At the r2SCAN+rVV10 level, C2H6 adsorbed on Si0.5Ge0.5(100) with OH on the Si and H on the Ge of each dimer, on alternate sides of the row (coverage 0.82 per nm², intact) (remark: one random arrangement of the alloy) shows a shortest nonbonded distance from adsorbate C to surface H of 2.33 Å, a largest change in C-H bond length on adsorption of 0.005 Å and a largest change in C-C bond length on adsorption of -0.001 Å.